Relaxed structures from a DFT study of the W vacancy on Si-terminated C11b WSi2(101)

They can include metastable forms and reference structures, such as a clean host or a free molecule. Learned potentials proposed many of the starting structures, and made any amorphous part.

A slab (Si105W44), relaxed in r2SCAN with the first 60 atoms held:
149
Lattice="8.0285 -12.6579 0 8.0285 12.6579 0 0 0 24" pbc="T T F"
Si 4.817 -6.575 6.5
Si 8.028 -6.575 6.5
Si 11.24 -6.575 6.5
Si 3.211 -2.356 6.5
Si 6.423 -2.356 6.5
Si 9.634 -2.356 6.5
Si 12.846 -2.356 6.5
Si 1.606 1.864 6.5
Si 4.817 1.864 6.5
Si 8.028 1.863 6.5
Si 11.24 1.863 6.5
Si 14.451 1.864 6.5
Si 6.423 6.083 6.5
Si 9.634 6.083 6.5
Si 8.028 10.302 6.5
Si 8.028 -12.63 7.481
Si 6.423 -8.411 7.481
Si 9.634 -8.411 7.481
Si 4.817 -4.191 7.481
Si 8.028 -4.192 7.481
Si 11.24 -4.192 7.481
Si 3.211 0.028 7.481
Si 6.423 0.028 7.481
Si 9.634 0.028 7.481
Si 12.846 0.028 7.481
Si 4.817 4.247 7.481
Si 8.028 4.247 7.481
Si 11.24 4.247 7.481
Si 6.423 8.466 7.481
Si 9.634 8.466 7.481
W 8.028 -10.214 8.475
W 6.423 -5.994 8.475
W 9.634 -5.994 8.475
W 1.606 -1.775 8.475
W 4.817 -1.775 8.475
W 8.028 -1.775 8.475
W 11.24 -1.775 8.475
W 14.451 -1.775 8.475
W 3.211 2.444 8.475
W 6.423 2.444 8.475
W 9.634 2.444 8.475
W 12.846 2.444 8.475
W 4.817 6.664 8.475
W 8.028 6.664 8.475
W 11.24 6.664 8.475
Si 8.028 -7.797 9.47
Si 3.211 -3.578 9.47
Si 6.423 -3.578 9.47
Si 9.634 -3.578 9.47
Si 12.846 -3.578 9.47
Si 1.606 0.641 9.47
Si 4.817 0.641 9.47
Si 8.028 0.641 9.47
Si 11.24 0.641 9.47
Si 14.451 0.641 9.47
Si 3.211 4.861 9.47
Si 6.423 4.861 9.47
Si 9.634 4.861 9.47
Si 12.846 4.861 9.47
Si 8.028 9.08 9.47
Si 6.424 -9.609 10.446
Si 9.633 -9.607 10.447
Si 4.821 -5.392 10.439
Si 8.033 -5.395 10.445
Si 3.204 -1.172 10.441
Si 6.422 -1.171 10.434
Si 9.636 -1.176 10.443
Si 12.845 -1.158 10.437
Si 11.243 3.047 10.441
Si 4.812 3.052 10.439
Si 8.03 3.052 10.438
Si 8.032 11.496 10.444
Si 11.264 -5.388 10.473
Si 6.433 7.284 10.456
Si 9.603 7.278 10.46
W 8.03 -11.412 11.431
W 6.421 -7.207 11.437
W 9.644 -7.194 11.446
W 4.821 -2.986 11.434
W 8.02 -2.988 11.429
W 11.227 -2.972 11.432
W 3.216 1.238 11.43
W 6.423 1.237 11.43
W 9.627 1.244 11.426
W 12.842 1.241 11.443
W 4.831 5.471 11.444
W 8.007 5.456 11.443
W 11.243 5.452 11.437
W 6.432 9.697 11.431
W 9.645 9.686 11.419
Si 3.209 -4.771 12.428
Si 6.431 -4.796 12.445
Si 1.607 -0.572 12.438
Si 4.816 -0.566 12.44
Si 8.013 -0.566 12.426
Si 11.227 -0.557 12.444
Si 9.625 3.646 12.448
Si 3.22 3.662 12.443
Si 6.406 3.659 12.43
Si 8.033 -9.005 12.459
Si 9.645 -4.794 12.457
Si 14.471 -0.558 12.485
Si 12.842 3.65 12.462
Si 12.943 -4.771 12.567
Si 7.871 7.916 12.652
Si 12.849 -2.342 13.279
Si 9.614 6.111 13.281
Si 4.816 -6.613 13.443
Si 3.212 -2.377 13.441
Si 6.417 -2.379 13.442
Si 9.623 -2.381 13.43
Si 7.998 1.859 13.444
Si 8.053 10.265 13.437
Si 8.049 -6.604 13.467
Si 11.332 -6.558 13.547
Si 1.621 1.845 13.458
Si 4.814 1.846 13.46
Si 11.238 1.847 13.462
Si 14.446 1.836 13.458
Si 6.407 6.068 13.49
W 8.052 -12.578 14.35
W 4.814 -4.164 14.339
W 8.021 -4.153 14.342
W 3.21 0.056 14.344
W 6.42 0.062 14.342
W 9.589 0.098 14.312
W 4.83 4.206 14.317
W 9.685 8.496 14.337
W 6.422 -8.382 14.358
W 9.664 -8.362 14.352
W 11.241 -4.068 14.359
W 12.84 0.027 14.375
W 8.038 4.268 14.355
W 11.204 4.29 14.373
Si 8.057 -10.134 15.274
Si 6.437 -5.934 15.298
Si 9.656 -5.906 15.275
Si 1.646 -1.759 15.282
Si 4.813 -1.718 15.286
Si 7.982 -1.722 15.296
Si 3.205 2.492 15.286
Si 6.445 2.482 15.317
Si 9.606 2.46 15.293
Si 12.817 2.527 15.29
Si 10.964 -1.593 15.354
Si 11.428 6.727 15.378
Si 9.045 6.254 15.552
Si 13.025 -2.618 15.656
Si 14.554 -0.868 16.004

A slab (Si105W44), relaxed in r2SCAN with the first 60 atoms held:
149
Lattice="8.0285 -12.6579 0 8.0285 12.6579 0 0 0 24" pbc="T T F"
Si 4.817 -6.575 6.5
Si 8.028 -6.575 6.5
Si 11.24 -6.575 6.5
Si 3.211 -2.356 6.5
Si 6.423 -2.356 6.5
Si 9.634 -2.356 6.5
Si 12.846 -2.356 6.5
Si 1.606 1.864 6.5
Si 4.817 1.864 6.5
Si 8.028 1.863 6.5
Si 11.24 1.863 6.5
Si 14.451 1.864 6.5
Si 6.423 6.083 6.5
Si 9.634 6.083 6.5
Si 8.028 10.302 6.5
Si 8.028 -12.63 7.481
Si 6.423 -8.411 7.481
Si 9.634 -8.411 7.481
Si 4.817 -4.191 7.481
Si 8.028 -4.192 7.481
Si 11.24 -4.192 7.481
Si 3.211 0.028 7.481
Si 6.423 0.028 7.481
Si 9.634 0.028 7.481
Si 12.846 0.028 7.481
Si 4.817 4.247 7.481
Si 8.028 4.247 7.481
Si 11.24 4.247 7.481
Si 6.423 8.466 7.481
Si 9.634 8.466 7.481
W 8.028 -10.214 8.475
W 6.423 -5.994 8.475
W 9.634 -5.994 8.475
W 1.606 -1.775 8.475
W 4.817 -1.775 8.475
W 8.028 -1.775 8.475
W 11.24 -1.775 8.475
W 14.451 -1.775 8.475
W 3.211 2.444 8.475
W 6.423 2.444 8.475
W 9.634 2.444 8.475
W 12.846 2.444 8.475
W 4.817 6.664 8.475
W 8.028 6.664 8.475
W 11.24 6.664 8.475
Si 8.028 -7.797 9.47
Si 3.211 -3.578 9.47
Si 6.423 -3.578 9.47
Si 9.634 -3.578 9.47
Si 12.846 -3.578 9.47
Si 1.606 0.641 9.47
Si 4.817 0.641 9.47
Si 8.028 0.641 9.47
Si 11.24 0.641 9.47
Si 14.451 0.641 9.47
Si 3.211 4.861 9.47
Si 6.423 4.861 9.47
Si 9.634 4.861 9.47
Si 12.846 4.861 9.47
Si 8.028 9.08 9.47
Si 6.426 -9.605 10.443
Si 9.635 -9.606 10.445
Si 4.819 -5.389 10.439
Si 8.034 -5.393 10.442
Si 3.201 -1.175 10.447
Si 6.424 -1.171 10.44
Si 9.636 -1.179 10.442
Si 12.844 -1.161 10.435
Si 4.812 3.047 10.442
Si 8.028 3.052 10.438
Si 11.239 3.052 10.437
Si 8.034 11.494 10.443
Si 11.265 -5.388 10.473
Si 6.432 7.283 10.453
Si 9.603 7.281 10.458
W 8.033 -11.412 11.432
W 6.422 -7.203 11.432
W 9.645 -7.197 11.444
W 4.823 -2.985 11.435
W 8.025 -2.985 11.432
W 11.243 -2.975 11.44
W 3.208 1.234 11.433
W 6.427 1.234 11.432
W 9.626 1.243 11.43
W 12.839 1.251 11.424
W 4.832 5.464 11.446
W 8.006 5.455 11.443
W 11.239 5.457 11.433
W 6.425 9.698 11.428
W 9.64 9.686 11.421
Si 3.204 -4.768 12.431
Si 6.433 -4.791 12.444
Si 9.641 -4.792 12.441
Si 4.815 -0.569 12.446
Si 8.024 -0.568 12.441
Si 11.228 -0.558 12.429
Si 14.466 -0.547 12.444
Si 3.216 3.65 12.447
Si 6.409 3.648 12.431
Si 9.62 3.65 12.442
Si 8.038 -9.002 12.453
Si 12.926 -4.773 12.543
Si 1.588 -0.58 12.456
Si 12.84 3.658 12.455
Si 7.868 7.91 12.644
Si 9.614 6.111 13.282
Si 4.816 -6.605 13.44
Si 3.208 -2.379 13.446
Si 12.897 -2.331 13.372
Si 11.221 1.875 13.442
Si 14.461 1.859 13.449
Si 8.05 -6.604 13.459
Si 11.306 -6.582 13.529
Si 6.426 -2.376 13.452
Si 9.644 -2.377 13.459
Si 1.602 1.833 13.469
Si 4.814 1.839 13.462
Si 8.024 1.843 13.459
Si 6.421 6.053 13.479
Si 8.011 10.243 13.458
W 6.429 -8.371 14.342
W 4.818 -4.16 14.334
W 8.027 -4.151 14.341
W 3.204 0.053 14.344
W 6.425 0.061 14.343
W 9.632 0.077 14.336
W 12.826 0.121 14.296
W 4.83 4.195 14.311
W 9.676 8.495 14.338
W 8.005 -12.619 14.366
W 9.65 -8.376 14.359
W 11.242 -4.102 14.35
W 8.046 4.262 14.358
W 11.197 4.306 14.363
Si 8.032 -10.146 15.301
Si 6.443 -5.93 15.293
Si 9.631 -5.923 15.276
Si 1.633 -1.749 15.29
Si 4.814 -1.713 15.285
Si 8.016 -1.71 15.295
Si 11.234 -1.627 15.273
Si 3.207 2.485 15.289
Si 6.449 2.478 15.316
Si 9.631 2.461 15.309
Si 12.817 2.545 15.281
Si 11.42 6.733 15.368
Si 9.028 6.265 15.549
Si 14.372 -1.363 15.553
Si 13.141 -3.373 15.666

A slab (Si105W44), relaxed in r2SCAN with the first 60 atoms held:
149
Lattice="8.0285 -12.6579 0 8.0285 12.6579 0 0 0 24" pbc="T T F"
Si 4.817 -6.575 6.5
Si 8.028 -6.575 6.5
Si 11.24 -6.575 6.5
Si 3.211 -2.356 6.5
Si 6.423 -2.356 6.5
Si 9.634 -2.356 6.5
Si 12.846 -2.356 6.5
Si 1.606 1.864 6.5
Si 4.817 1.864 6.5
Si 8.028 1.863 6.5
Si 11.24 1.863 6.5
Si 14.451 1.864 6.5
Si 6.423 6.083 6.5
Si 9.634 6.083 6.5
Si 8.028 10.302 6.5
Si 8.028 -12.63 7.481
Si 6.423 -8.411 7.481
Si 9.634 -8.411 7.481
Si 4.817 -4.191 7.481
Si 8.028 -4.192 7.481
Si 11.24 -4.192 7.481
Si 3.211 0.028 7.481
Si 6.423 0.028 7.481
Si 9.634 0.028 7.481
Si 12.846 0.028 7.481
Si 4.817 4.247 7.481
Si 8.028 4.247 7.481
Si 11.24 4.247 7.481
Si 6.423 8.466 7.481
Si 9.634 8.466 7.481
W 8.028 -10.214 8.475
W 6.423 -5.994 8.475
W 9.634 -5.994 8.475
W 1.606 -1.775 8.475
W 4.817 -1.775 8.475
W 8.028 -1.775 8.475
W 11.24 -1.775 8.475
W 14.451 -1.775 8.475
W 3.211 2.444 8.475
W 6.423 2.444 8.475
W 9.634 2.444 8.475
W 12.846 2.444 8.475
W 4.817 6.664 8.475
W 8.028 6.664 8.475
W 11.24 6.664 8.475
Si 8.028 -7.797 9.47
Si 3.211 -3.578 9.47
Si 6.423 -3.578 9.47
Si 9.634 -3.578 9.47
Si 12.846 -3.578 9.47
Si 1.606 0.641 9.47
Si 4.817 0.641 9.47
Si 8.028 0.641 9.47
Si 11.24 0.641 9.47
Si 14.451 0.641 9.47
Si 3.211 4.861 9.47
Si 6.423 4.861 9.47
Si 9.634 4.861 9.47
Si 12.846 4.861 9.47
Si 8.028 9.08 9.47
Si 6.422 -9.612 10.445
Si 9.631 -9.613 10.446
Si 4.818 -5.398 10.442
Si 3.213 -1.179 10.439
Si 6.415 -1.172 10.435
Si 9.625 -1.155 10.435
Si 12.849 -1.156 10.443
Si 4.819 3.047 10.441
Si 11.244 3.046 10.445
Si 8.036 11.492 10.443
Si 8.029 -5.398 10.455
Si 11.246 -5.381 10.453
Si 8.03 3.055 10.452
Si 6.428 7.269 10.458
Si 9.619 7.265 10.461
W 8.032 -11.423 11.428
W 6.436 -7.208 11.441
W 4.823 -2.989 11.431
W 8.015 -2.976 11.421
W 11.216 -2.952 11.4
W 3.218 1.226 11.427
W 6.421 1.239 11.432
W 9.622 1.248 11.43
W 12.847 1.239 11.436
W 11.24 5.449 11.431
W 4.81 5.456 11.432
W 6.437 9.689 11.426
W 9.651 9.675 11.417
W 9.674 -7.162 11.493
W 7.991 5.482 11.488
Si 12.842 -4.747 12.336
Si 8.038 -9.009 12.447
Si 3.215 -4.793 12.443
Si 6.431 -4.802 12.444
Si 9.607 -4.731 12.424
Si 1.608 -0.586 12.437
Si 4.818 -0.571 12.438
Si 8.012 -0.566 12.428
Si 3.222 3.627 12.432
Si 11.24 -0.584 12.476
Si 14.451 -0.599 12.487
Si 12.856 3.649 12.457
Si 6.403 3.664 12.457
Si 9.625 3.654 12.46
Si 8.003 7.918 12.517
Si 12.825 -2.527 13.386
Si 3.23 -2.387 13.437
Si 6.418 -2.377 13.45
Si 9.616 -2.352 13.389
Si 11.236 1.84 13.433
Si 14.459 1.826 13.447
Si 9.656 6.05 13.417
Si 8.05 10.256 13.415
Si 4.84 -6.617 13.459
Si 8.097 -6.6 13.548
Si 1.625 1.828 13.456
Si 4.816 1.83 13.463
Si 8.007 1.847 13.457
Si 11.295 -6.632 13.553
Si 6.319 6.093 13.613
W 9.669 -8.473 14.313
W 4.823 -4.172 14.335
W 8.042 -4.117 14.342
W 3.218 0.042 14.34
W 6.422 0.057 14.338
W 9.614 0.08 14.343
W 12.83 0.053 14.348
W 4.803 4.206 14.342
W 8.034 -12.618 14.357
W 6.45 -8.388 14.369
W 8 4.306 14.367
W 11.247 4.274 14.36
W 9.658 8.494 14.355
W 12.71 -4.767 14.739
Si 10.327 -4.645 15.067
Si 8.051 -10.173 15.27
Si 6.418 -5.935 15.305
Si 1.667 -1.762 15.283
Si 4.821 -1.722 15.308
Si 7.996 -1.732 15.289
Si 3.222 2.444 15.335
Si 6.417 2.473 15.307
Si 9.616 2.532 15.26
Si 12.852 2.509 15.264
Si 8.311 6.632 15.349
Si 11.301 6.703 15.322
Si 12.742 -2.477 15.849
Si 14.522 -0.954 15.911
Si 11.1 -0.85 15.993

A slab (Si105W44), relaxed in r2SCAN with the first 60 atoms held:
149
Lattice="8.0285 -12.6579 0 8.0285 12.6579 0 0 0 24" pbc="T T F"
Si 4.817 -6.575 6.5
Si 8.028 -6.575 6.5
Si 11.24 -6.575 6.5
Si 3.211 -2.356 6.5
Si 6.423 -2.356 6.5
Si 9.634 -2.356 6.5
Si 12.846 -2.356 6.5
Si 1.606 1.864 6.5
Si 4.817 1.864 6.5
Si 8.028 1.863 6.5
Si 11.24 1.863 6.5
Si 14.451 1.864 6.5
Si 6.423 6.083 6.5
Si 9.634 6.083 6.5
Si 8.028 10.302 6.5
Si 8.028 -12.63 7.481
Si 6.423 -8.411 7.481
Si 9.634 -8.411 7.481
Si 4.817 -4.191 7.481
Si 8.028 -4.192 7.481
Si 11.24 -4.192 7.481
Si 3.211 0.028 7.481
Si 6.423 0.028 7.481
Si 9.634 0.028 7.481
Si 12.846 0.028 7.481
Si 4.817 4.247 7.481
Si 8.028 4.247 7.481
Si 11.24 4.247 7.481
Si 6.423 8.466 7.481
Si 9.634 8.466 7.481
W 8.028 -10.214 8.475
W 6.423 -5.994 8.475
W 9.634 -5.994 8.475
W 1.606 -1.775 8.475
W 4.817 -1.775 8.475
W 8.028 -1.775 8.475
W 11.24 -1.775 8.475
W 14.451 -1.775 8.475
W 3.211 2.444 8.475
W 6.423 2.444 8.475
W 9.634 2.444 8.475
W 12.846 2.444 8.475
W 4.817 6.664 8.475
W 8.028 6.664 8.475
W 11.24 6.664 8.475
Si 8.028 -7.797 9.47
Si 3.211 -3.578 9.47
Si 6.423 -3.578 9.47
Si 9.634 -3.578 9.47
Si 12.846 -3.578 9.47
Si 1.606 0.641 9.47
Si 4.817 0.641 9.47
Si 8.028 0.641 9.47
Si 11.24 0.641 9.47
Si 14.451 0.641 9.47
Si 3.211 4.861 9.47
Si 6.423 4.861 9.47
Si 9.634 4.861 9.47
Si 12.846 4.861 9.47
Si 8.028 9.08 9.47
Si 6.417 -9.611 10.443
Si 9.627 -9.61 10.44
Si 4.811 -5.397 10.435
Si 3.211 -1.173 10.433
Si 6.417 -1.171 10.434
Si 12.838 -1.158 10.447
Si 4.819 3.046 10.436
Si 11.24 3.044 10.446
Si 6.463 7.264 10.412
Si 8.044 11.502 10.433
Si 8.021 -5.4 10.455
Si 11.235 -5.399 10.453
Si 9.639 -1.178 10.453
Si 8.03 3.053 10.453
Si 9.62 7.269 10.456
W 8.03 -11.413 11.421
W 6.423 -7.208 11.44
W 4.818 -2.983 11.425
W 8.019 -2.98 11.439
W 3.215 1.232 11.421
W 6.419 1.243 11.432
W 9.624 1.236 11.439
W 12.838 1.233 11.44
W 11.235 5.449 11.428
W 4.819 5.451 11.418
W 6.449 9.708 11.401
W 9.65 9.681 11.411
W 9.655 -7.166 11.483
W 11.247 -3.005 11.526
W 7.989 5.486 11.49
Si 12.958 -4.786 12.219
Si 8.025 -9.005 12.445
Si 3.208 -4.787 12.43
Si 6.401 -4.805 12.425
Si 1.605 -0.579 12.43
Si 4.806 -0.558 12.429
Si 8 -0.559 12.437
Si 3.212 3.634 12.421
Si 9.561 -4.763 12.452
Si 11.229 -0.582 12.512
Si 14.474 -0.564 12.469
Si 12.845 3.649 12.458
Si 6.396 3.675 12.459
Si 9.617 3.655 12.464
Si 8 7.927 12.521
Si 3.223 -2.375 13.427
Si 12.929 -2.376 13.366
Si 6.376 -2.348 13.436
Si 1.618 1.837 13.448
Si 11.226 1.846 13.444
Si 14.458 1.839 13.447
Si 9.651 6.06 13.384
Si 8.05 10.256 13.422
Si 4.823 -6.618 13.454
Si 11.248 -6.641 13.509
Si 9.568 -2.337 13.459
Si 4.8 1.847 13.456
Si 7.991 1.86 13.463
Si 8.073 -6.601 13.571
Si 6.259 6.149 13.639
W 8.04 -12.608 14.346
W 9.653 -8.475 14.305
W 4.801 -4.168 14.333
W 7.921 -4.101 14.345
W 3.208 0.053 14.337
W 6.394 0.08 14.336
W 4.78 4.22 14.335
W 9.667 8.499 14.342
W 6.436 -8.389 14.372
W 9.586 0.091 14.361
W 12.835 0.076 14.357
W 7.985 4.328 14.366
W 11.232 4.277 14.362
W 12.453 -4.564 14.524
Si 10.153 -4.491 15.051
Si 8.046 -10.171 15.272
Si 6.378 -5.947 15.316
Si 1.671 -1.759 15.277
Si 4.797 -1.714 15.309
Si 7.914 -1.707 15.304
Si 3.206 2.453 15.335
Si 6.391 2.495 15.302
Si 9.597 2.544 15.263
Si 12.845 2.522 15.274
Si 11.306 6.702 15.333
Si 8.478 6.581 15.406
Si 12.722 -2.396 15.821
Si 14.546 -0.929 15.912
Si 11.09 -0.769 16.03

A slab (Si105W44), relaxed in r2SCAN with the first 60 atoms held:
149
Lattice="8.0285 -12.6579 0 8.0285 12.6579 0 0 0 24" pbc="T T F"
Si 4.817 -6.575 6.5
Si 8.028 -6.575 6.5
Si 11.24 -6.575 6.5
Si 3.211 -2.356 6.5
Si 6.423 -2.356 6.5
Si 9.634 -2.356 6.5
Si 12.846 -2.356 6.5
Si 1.606 1.864 6.5
Si 4.817 1.864 6.5
Si 8.028 1.863 6.5
Si 11.24 1.863 6.5
Si 14.451 1.864 6.5
Si 6.423 6.083 6.5
Si 9.634 6.083 6.5
Si 8.028 10.302 6.5
Si 8.028 -12.63 7.481
Si 6.423 -8.411 7.481
Si 9.634 -8.411 7.481
Si 4.817 -4.191 7.481
Si 8.028 -4.192 7.481
Si 11.24 -4.192 7.481
Si 3.211 0.028 7.481
Si 6.423 0.028 7.481
Si 9.634 0.028 7.481
Si 12.846 0.028 7.481
Si 4.817 4.247 7.481
Si 8.028 4.247 7.481
Si 11.24 4.247 7.481
Si 6.423 8.466 7.481
Si 9.634 8.466 7.481
W 8.028 -10.214 8.475
W 6.423 -5.994 8.475
W 9.634 -5.994 8.475
W 1.606 -1.775 8.475
W 4.817 -1.775 8.475
W 8.028 -1.775 8.475
W 11.24 -1.775 8.475
W 14.451 -1.775 8.475
W 3.211 2.444 8.475
W 6.423 2.444 8.475
W 9.634 2.444 8.475
W 12.846 2.444 8.475
W 4.817 6.664 8.475
W 8.028 6.664 8.475
W 11.24 6.664 8.475
Si 8.028 -7.797 9.47
Si 3.211 -3.578 9.47
Si 6.423 -3.578 9.47
Si 9.634 -3.578 9.47
Si 12.846 -3.578 9.47
Si 1.606 0.641 9.47
Si 4.817 0.641 9.47
Si 8.028 0.641 9.47
Si 11.24 0.641 9.47
Si 14.451 0.641 9.47
Si 3.211 4.861 9.47
Si 6.423 4.861 9.47
Si 9.634 4.861 9.47
Si 12.846 4.861 9.47
Si 8.028 9.08 9.47
Si 6.426 -9.611 10.443
Si 9.626 -9.601 10.443
Si 4.822 -5.388 10.443
Si 8.029 -5.385 10.447
Si 11.238 -5.385 10.441
Si 3.213 -1.159 10.443
Si 9.631 -1.173 10.443
Si 12.842 -1.174 10.441
Si 8.031 3.045 10.437
Si 11.24 3.045 10.439
Si 4.823 3.06 10.433
Si 6.422 7.274 10.438
Si 9.634 7.269 10.434
Si 8.028 11.483 10.45
Si 6.413 -1.169 10.464
W 8.028 -11.42 11.43
W 6.427 -7.201 11.431
W 9.63 -7.193 11.434
W 8.013 -2.977 11.447
W 11.236 -2.984 11.432
W 6.424 1.245 11.434
W 9.639 1.233 11.432
W 12.84 1.232 11.433
W 3.212 1.258 11.42
W 4.821 5.467 11.422
W 8.031 5.458 11.422
W 11.243 5.45 11.424
W 6.426 9.676 11.436
W 9.651 9.687 11.449
W 4.785 -2.95 11.482
Si 3.212 -4.815 12.425
Si 12.848 -4.781 12.449
Si 11.234 -0.573 12.439
Si 14.452 -0.579 12.435
Si 1.63 -0.542 12.432
Si 3.209 3.674 12.433
Si 6.436 3.659 12.428
Si 9.64 3.651 12.435
Si 12.847 3.652 12.441
Si 8.031 7.873 12.44
Si 8.044 -9.011 12.457
Si 6.423 -4.782 12.453
Si 9.626 -4.782 12.455
Si 8.02 -0.575 12.454
Si 4.822 -0.515 12.471
Si 1.644 1.832 13.437
Si 4.763 1.882 13.405
Si 6.44 6.086 13.444
Si 4.82 -6.6 13.46
Si 8.039 -6.603 13.471
Si 11.236 -6.587 13.451
Si 3.178 -2.436 13.482
Si 9.618 -2.381 13.467
Si 12.847 -2.381 13.455
Si 8.028 1.846 13.456
Si 11.242 1.846 13.453
Si 14.442 1.86 13.452
Si 9.641 6.062 13.452
Si 8.069 10.283 13.51
Si 6.342 -2.353 13.578
W 7.988 -12.562 14.306
W 6.427 -8.376 14.334
W 4.8 -4.251 14.312
W 11.236 -4.152 14.345
W 9.64 0.072 14.338
W 12.837 0.07 14.334
W 4.839 4.326 14.305
W 8.036 4.299 14.322
W 11.241 4.281 14.335
W 9.648 8.415 14.312
W 6.441 8.513 14.348
W 9.67 -8.408 14.361
W 8.016 -4.153 14.363
W 6.417 0.144 14.366
Si 2.199 -0.742 14.898
Si 8.024 -10.177 15.288
Si 6.433 -5.962 15.298
Si 9.641 -5.931 15.302
Si 8.037 -1.693 15.283
Si 11.242 -1.702 15.29
Si 14.416 -1.707 15.274
Si 9.636 2.521 15.287
Si 12.848 2.522 15.294
Si 6.448 2.571 15.257
Si 4.832 6.746 15.284
Si 8.037 6.705 15.288
Si 11.234 6.671 15.329
Si 4.18 0.475 15.437
Si 3.35 2.738 15.48

A slab (Si105W44), relaxed in r2SCAN with the first 60 atoms held:
149
Lattice="8.0285 -12.6579 0 8.0285 12.6579 0 0 0 24" pbc="T T F"
Si 4.817 -6.575 6.5
Si 8.028 -6.575 6.5
Si 11.24 -6.575 6.5
Si 3.211 -2.356 6.5
Si 6.423 -2.356 6.5
Si 9.634 -2.356 6.5
Si 12.846 -2.356 6.5
Si 1.606 1.864 6.5
Si 4.817 1.864 6.5
Si 8.028 1.863 6.5
Si 11.24 1.863 6.5
Si 14.451 1.864 6.5
Si 6.423 6.083 6.5
Si 9.634 6.083 6.5
Si 8.028 10.302 6.5
Si 8.028 -12.63 7.481
Si 6.423 -8.411 7.481
Si 9.634 -8.411 7.481
Si 4.817 -4.191 7.481
Si 8.028 -4.192 7.481
Si 11.24 -4.192 7.481
Si 3.211 0.028 7.481
Si 6.423 0.028 7.481
Si 9.634 0.028 7.481
Si 12.846 0.028 7.481
Si 4.817 4.247 7.481
Si 8.028 4.247 7.481
Si 11.24 4.247 7.481
Si 6.423 8.466 7.481
Si 9.634 8.466 7.481
W 8.028 -10.214 8.475
W 6.423 -5.994 8.475
W 9.634 -5.994 8.475
W 1.606 -1.775 8.475
W 4.817 -1.775 8.475
W 8.028 -1.775 8.475
W 11.24 -1.775 8.475
W 14.451 -1.775 8.475
W 3.211 2.444 8.475
W 6.423 2.444 8.475
W 9.634 2.444 8.475
W 12.846 2.444 8.475
W 4.817 6.664 8.475
W 8.028 6.664 8.475
W 11.24 6.664 8.475
Si 8.028 -7.797 9.47
Si 3.211 -3.578 9.47
Si 6.423 -3.578 9.47
Si 9.634 -3.578 9.47
Si 12.846 -3.578 9.47
Si 1.606 0.641 9.47
Si 4.817 0.641 9.47
Si 8.028 0.641 9.47
Si 11.24 0.641 9.47
Si 14.451 0.641 9.47
Si 3.211 4.861 9.47
Si 6.423 4.861 9.47
Si 9.634 4.861 9.47
Si 12.846 4.861 9.47
Si 8.028 9.08 9.47
Si 6.413 -9.606 10.434
Si 9.634 -9.603 10.433
Si 4.819 -5.389 10.443
Si 8.029 -5.388 10.444
Si 11.24 -5.388 10.443
Si 3.221 -1.167 10.445
Si 6.427 -1.176 10.447
Si 9.636 -1.175 10.441
Si 12.84 -1.173 10.443
Si 8.036 3.049 10.438
Si 11.241 3.047 10.443
Si 4.818 3.05 10.438
Si 6.422 7.268 10.441
Si 9.634 7.267 10.441
Si 8.015 11.486 10.416
W 8.028 -11.413 11.419
W 6.421 -7.201 11.429
W 9.637 -7.201 11.43
W 8.018 -2.982 11.445
W 11.244 -2.988 11.435
W 6.425 1.246 11.424
W 9.636 1.232 11.435
W 12.844 1.234 11.433
W 4.819 5.458 11.433
W 8.034 5.461 11.435
W 11.233 5.456 11.436
W 6.425 9.675 11.437
W 4.792 -2.954 11.473
W 3.207 1.223 11.496
W 9.659 9.692 11.459
Si 8.006 -8.984 12.426
Si 3.226 -4.802 12.443
Si 1.533 -0.557 12.37
Si 4.895 -0.554 12.445
Si 8.031 -0.58 12.445
Si 11.244 -0.575 12.445
Si 6.431 3.663 12.437
Si 9.641 3.652 12.447
Si 6.423 -4.786 12.452
Si 9.631 -4.788 12.456
Si 12.851 -4.789 12.463
Si 14.446 -0.556 12.45
Si 12.846 3.648 12.451
Si 3.216 3.664 12.453
Si 8.037 7.858 12.46
Si 8.032 10.297 13.312
Si 1.512 1.923 13.387
Si 4.873 1.872 13.432
Si 8.038 1.851 13.445
Si 4.821 -6.608 13.472
Si 8.026 -6.599 13.468
Si 11.241 -6.594 13.457
Si 3.23 -2.42 13.529
Si 9.616 -2.391 13.457
Si 12.847 -2.395 13.454
Si 11.236 1.841 13.458
Si 14.456 1.831 13.467
Si 6.428 6.068 13.465
Si 9.635 6.054 13.474
Si 6.361 -2.37 13.576
Si 3.066 0.174 14.214
W 8.052 -12.605 14.327
W 9.633 -8.382 14.337
W 4.817 -4.255 14.325
W 11.236 -4.16 14.349
W 6.494 0.112 14.322
W 9.636 0.062 14.336
W 12.846 0.054 14.342
W 4.82 4.279 14.34
W 8.027 4.281 14.341
W 11.238 4.273 14.345
W 6.434 -8.395 14.352
W 8.019 -4.167 14.366
W 6.458 8.51 14.376
W 9.625 8.477 14.368
Si 8.001 -10.187 15.322
Si 6.434 -5.971 15.3
Si 9.632 -5.933 15.305
Si 8.049 -1.716 15.293
Si 11.204 -1.716 15.295
Si 6.454 2.487 15.32
Si 9.636 2.503 15.304
Si 12.843 2.495 15.296
Si 4.831 6.742 15.303
Si 8.031 6.665 15.33
Si 11.217 6.686 15.326
Si 14.279 -1.69 15.383
Si 3.218 2.756 15.45
Si 8.607 10.45 15.579
